Computed values

PET-OMAD-S (machine-learned potential) predicts that WGeSi [Pm] (-1% biaxial strain parallel to (001)) has an energy difference ΔE with respect to the unstrained lattice of 4.368 meV per atom and a mean in-plane stress (negative in compression) of -4.992 GPa.